Computed values

At the rev-vdW-DF2//r2SCAN+rVV10 level, the reaction N-H* + SiCl4 → N-SiCl3* + HCl on amorphous Si3N4 with 4.3 NH2 and 4.3 NH per nm² (1.16 nm² cell) (remark: r2SCAN+rVV10 missed its lab check on barriers; a lower path may exist; an adduct forms first, over the path's highest saddle; its edge-sharing tetrahedra may be unusually reactive; one patch of a glass that a learned potential made; the slab has a lower form) shows a transition-state energy (relative to the separated reactants, after an earlier step) of -0.33 eV and a transition-state energy of an earlier step on adsorption (relative to the separated reactants) of -0.19 eV.